First-principles data

According to GW (G₀W₀@r2SCAN), Rb2In2SeS3 (Pm) has a calculated band-gap energy of 2.68 eV. According to hybrid DFT (HSE06), the (110) facet of Ta-Cu compound TaCu (No. 129) (7.9 Å film) has a calculated band-gap energy of 0.00 eV.